{"compound": "gaseous GaF3(NHMe2)", "system": "name: (dimethylamine)trifluorogallium", "method": "B2GP-PLYP-D3(BJ)//ωB97X-D3(BJ)", "remark": "not checked against measurements", "vertical ionisation energy (VIE) [eV]": 12.08, "first adiabatic ionization energy (cation fragmented but still loosely held together) [eV]": 9.60, "adiabatic electron affinity (anion is a weakly bound complex of fragments) [eV]": 0.28, "vertical detachment energy of the anion (weakly bound fragments) [eV]": 3.57}